Cl on O's site in amorphous In-Ga-Zn oxide (In:Ga:Zn = 1:1:4) (at an O site originally bonded to Zn at 1.97 Å, Zn at 1.97 Å, In at 2.08 Å, In at 2.48 Å) was studied in hybrid DFT (HSE06) (remark: a learned potential made the glass; not checked against measurements; one site in one model; includes a lasting rearrangement of the glass), where its transition level (-1/+1) below Ec equals -1.03 eV.

the carbon-depositing step CCHCHCHC* → CHCHCHC* + C* on the (111) face of iridium was studied in RPBE//rev-vdW-DF2, where its intrinsic activation energy of the surface step, from the adsorbed reactant equals 1.72 eV.

Within ωB97X-D3(BJ), gaseous Nb(SiH3)Br4 is found to have an electric dipole magnitude of 0.45 D.

The reaction [C6H5S]* + HfCp(NMe2)3 → NMe2* + [C6H5S]Hf(C5H5)(NMe2)2 (HfCp(NMe2)3 = (cyclopentadienyl)tris(dimethylamido)hafnium) at a full inhibitor layer of benzenethiol (bound by PhSH + OH* → C6H5S* + H2O; 4.2 per nm²), less one molecule per cell, on amorphous HfO2 with 6.7 OH per 100 Å² of surface (surface cell area 1.19 nm²) was studied in ωB97M-V//r2SCAN+rVV10 (remark: not checked against measurements; one patch of a glass that a learned potential made), where its reaction energy with the products still adsorbed, referenced to the separated reactants equals -0.71 eV and its ΔE_rxn (separated reactants → separated products) equals 0.00 eV.

1L-SnSe2 on polar 1L-Ga2Se3 (α-In2Se3 type) (1×1/1×1 stack, matching strain applied to the polar layer, its polarization P switched away → toward SnSe2) was studied in rev-vdW-DF2 (remark: not checked against measurements; rough, as the gap is nearly or fully closed), where its ΔE equals 1.21 meV/Å^2, its change in valence band alignment (VBM of SnSe2 referenced to the polar layer's VBM) equals -0.862 eV, its shift of the SnSe2 conduction band minimum relative to that of the polar layer equals -1.135 eV and its shift in mean atomic-site electrostatic potential of SnSe2 with respect to that of the polar layer equals 0.794 V.

An ordered monolayer of the phosphonic acid C10H6F17O3P (R-PO(OH)2 → RPO3H* + H*, R = 1H,1H,2H,2H-perfluorodecyl, H* on a surface anion) on clean (111) facet of Cu2O was studied in r2SCAN+rVV10 on rev-vdW-DF2 geometries (remark: not checked against measurements; a non-stoichiometric surface may be more stable; a small difference, which magnifies errors; at one density or more, includes a rearrangement of the surface; at one density or more, a proton has passed between the heads, so the equation gives their average form), where its grafting energy per additional molecule between grafting densities of 2.15 and 3.23 nm⁻² (negative = favourable) equals -3.2 eV.

cubic Ta (Im-3m, cubic) (relaxed (112)[-1-11] shear, constant hydrostatic P = 4 GPa, stress and strain measured from the pressurized state) was studied in RPBE, where its Cauchy shear stress at 1.4% shear strain equals 0.79 GPa, its Cauchy shear stress at 3.5% shear strain equals 1.98 GPa, its Cauchy shear stress at 7% shear strain equals 3.81 GPa, its Cauchy shear stress at 10.5% shear strain equals 5.23 GPa and its Cauchy shear stress at 14% shear strain equals 5.95 GPa.

Within r2SCAN-D4/SMD//B3LYP-D4, Ga(OH)2(H2O)–NHGa(OH)2(H2O) + H2O (aqueous Ga–N cleavage, GaN cluster model) (hydrolyzed in pure water, 3 more waters included explicitly) (remark: this method missed its lab check; the change with temperature is unreliable; the metal has fewer neighbors than in many solids, so may react far more easily than its film; the metal may hold too few waters; ωB97M-V's barriers on metals are below measured ones; forms with a further bridge, which can be much lower, were left out) is found to have a log10 k (Eyring, per bond, k in s⁻¹, 80 °C, pure water) of 4.0 and a log10 k (Eyring, per bond, k in s⁻¹, 160 °C, pure water) of 4.9.

Sc(CH3)Cl2 adsorbed on the Al/Sc-terminated Al3Sc(111) surface was studied in RPBE//rev-vdW-DF2 (remark: the same calculation in rev-vdW-DF2 missed its lab check), where its ΔE_form (ref. Sc(s), CH4(g), HCl(g), H2(g)) equals -3.56 eV.

splitting of chemisorbed SiH2I into adsorbed SiH2 and an iodine adatom on Si-terminated NbSi2(10-12) was studied in RPBE//rev-vdW-DF2 (remark: a bond is so stretched that an adsorbate may be little more than its pieces; the saddle has no imaginary mode on a rigid slab), where its intrinsic activation energy of the surface step, from the adsorbed reactant equals 0.00 eV.

Within RPBE//r2SCAN+rVV10, the reaction OH(surface) + HF(g) → F(surface) + H2O(g) on α-cristobalite SiO2(101) with 4.9 single silanols per nm², in which 1.2 OH per nm² have been replaced by F (1.63 nm² supercell) (remark: not checked against measurements) is found to have an avg. reaction energy, zero to current coverage of -0.43 eV and an avg. reaction energy, initial coverage 0.6 nm⁻², final coverage as stated of -0.41 eV.

Within ωB97X-D3(BJ), the gas-phase reaction RuO4 + Si(OH)(NH2)3 → RuO3(OSi(NH2)3)(OH) (second reactant: a molecular model of a silanol on nitride; surface modeled: silicon nitride) (remark: a species has a lower, rearranged form) is found to have an entropy change of the reaction at 298 K and 1 bar of -167.2 J/(mol K) and a ZPE correction to ΔH_rxn of 7.2 kJ mol⁻¹.

Within hybrid DFT (HSE06), monoclinic (P21/c) ZrO2 with La on 3.12% of the cation sites and Cl on 1.56% of the anion sites (stress-free, one quasi-random Zr31LaO63Cl cell) (remark: not checked against measurements) is found to have a calculated VBM–CBM gap (counting any defect levels) of 5.24 eV.

Within scalar-relativistic MP2, an isolated Si⁰–Bi⁰ atom pair (energies in the center-of-mass system, collision at zero impact parameter, lowest state found) (remark: not checked against measurements; lacks spin-orbit coupling, which matters here) is found to have a r_min at 1 eV of 1.869 Å, a r_min at 3 eV of 1.785 Å, a r_min at 10 eV of 1.612 Å, a r_min at 30 eV of 1.379 Å and a r_min at 100 eV of 1.087 Å.

Within optB88-vdW//r2SCAN+rVV10, the reaction C5H7O2* + H2O → Hacac + OH* at a full inhibitor layer of acetylacetone (enol) (bound by Hacac → C5H7O2* + ½ H2; 2.5 per nm²) on bare Ru(0001) (1.57 nm² cell) (remark: r2SCAN+rVV10 missed its lab check on layers' densities and losses) is found to have a reaction energy with the products still adsorbed, referenced to the separated reactants of -0.32 eV, a ΔE_rxn (separated reactants → separated products) of 0.81 eV and a gaseous product desorption energy of 1.13 eV.

HfO2 (polar orthorhombic Pca2₁) doped with Er on 6.25% of the cation sublattice and charge-balanced by vacancies on 1.56% of O sites ((001) film, +2% biaxial strain, Hf30Er2O63 SQS cell, single domain, axis 1 = long axis, axis 3 ∥ P (fluorite reference)) was studied in DFT-PBEsol (remark: not checked against measurements), where its second-order elastic constant C11 equals 256 GPa, its second-order elastic constant C22 equals 353 GPa, its second-order elastic constant C33 equals 342 GPa, its second-order elastic constant C23 equals 108 GPa, its second-order elastic constant C13 equals 77 GPa and its second-order elastic constant C12 equals 83 GPa.

C_Si in β-Si3N4 (charge -3, spin 1/2, about C1 symmetry, nucleus: Si with 4 N at 1.73 to 1.77 Å, 3.03 Å from the atom with the most spin) was studied in r2SCAN on HSE06 geometries (remark: this charge is never the stable one), where its spin-up minus spin-down electron count in the atom's Voronoi cell equals 0.025 electrons.

Ni(CH3NC(CH2)NCH3) adsorbed at the (111) face of NiSi2 with Si termination was studied in rev-vdW-DF2 (remark: some starts fell apart, so it may be short-lived), where its Ni-N bond length of the adsorbed species equals 2.06 Å.

H_i in a-In-Zn-O (In:Zn = 1:5) (150-atom model no. 5, EF = E_CBM, chemical potential from ½H2) was studied in HISS (remark: a learned potential made the glass; not checked against measurements; includes a lasting rearrangement of the glass), where its formation energy of a hydroxyl with two nearby trapped electrons at the most stable site in charge state -1 equals 0.23 eV.

Within transition-state theory on rev-vdW-DF2//r2SCAN+rVV10, the reaction Si-H* + Ru(dmbd)(CO)3 → Si-Ru(CO)3(dmbd·H)* (Ru(dmbd)(CO)3 = tricarbonyl(2,3-dimethylbutadiene)ruthenium) on Si(100)-2×1:H, with a single H on every dimer atom (1.18 nm² surface unit cell, gas-phase pressure of 10 Pa) (remark: this method missed its lab check on sticking probabilities; the saddle may be that of another motion) is found to have an Arrhenius parameter Ea for the rate constant from the adsorbed state at 250 °C of 1.39 eV, a log10[k(250 °C)/s⁻¹] for the adsorbed precursor state reacting of -1.0, a log10(k_rev/s⁻¹) at 250 °C of 2.3 and a log10(forward TOF / s⁻¹) at 250 °C, without the back reaction of -10.8.

An O atom (bonded to 3 Ga; 2.12 Å from the defect) at interstitial H (charge -1; as a hydroxyl; nearest metals Ga at 2.3 Å, Ga at 2.5 Å, Ga at 2.6 Å, Ga at 2.9 Å and Ga at 3.2 Å) in amorphous Ga2O3 was studied in DFT (r2SCAN) (remark: not checked against measurements; a learned potential made the glass; metals trap two of the electrons, and in HSE06 such forms are almost never as stable as charge +1; includes a lasting rearrangement of the glass; without the cell's charged background, about 0.2 eV higher per unit of positive charge; with the core hole its sign may differ), where its initial-state O 1s core-level binding energy shift relative to the O average in the defect-free film equals 0.23 eV and its initial-state O 1s core-level binding energy shift relative to the same atom in the defect-free structure equals -0.20 eV.

(cyclopentadienyl)tris(dimethylamido)hafnium adsorbed on a full inhibitor layer of CF3COOH (bound by CF3COOH → C2OF3* + O* + ½ H2; 3.4 per nm²), less one molecule per cell, on pristine W(110) (surface cell area 1.48 nm²) was studied in r2SCAN+rVV10, where its nearest-neighbor distance from the molecule's C to surface W equals 2.66 Å, its height of the precursor Hf atom above the topmost heavy atom of the undisturbed layer equals 1.3 Å and its net Bader charge on the adsorbed molecule equals 0.29 e.

The reaction C2H4(g) → C2H4* (addition to dangling bonds; one C atom bonds to each site) at the two atoms of one dimer (bare Ge and bare Ge) on clean Si(001) 2×1 (2.36 nm² supercell) was studied in transition-state theory on r2SCAN+rVV10 (remark: this method missed its lab check on barriers), where its log10 k (s⁻¹) for barrier crossing from the adsorbed state, 1000 °C equals 11.1.

HfO2 + 3.12 at.% Sr (cation basis), orthorhombic Pbca, antipolar, with 1.56% of O sites empty to balance the dopant charge (lattice-matched to the polar phase's (001) plane under -2% biaxial strain, own minimum-energy orientation, cation disorder from a single Hf31SrO63 SQS) was studied in DFT (LDA) (remark: not checked against measurements), where its min(apc, bpc, cpc) equals 4.882 Å, its intermediate pseudocubic lattice constant equals 5.089 Å and its pseudocubic long-axis length equals 5.198 Å.